Calculated properties

compound  case  theory  remark  ¹¹⁵In quadrupole coupling C_Q (eQV_zz/h) [MHz]
amorphous ternary oxide containing indium and zinc in a mole ratio of 5 to 1  In atom (bonded to 5 O at 2.07 to 2.20 Å), quenched, defect-free, sample ID 6  HSE06 on r²SCAN geometries  such values missed their lab check, which had only other elements; a learned potential made the glass  -150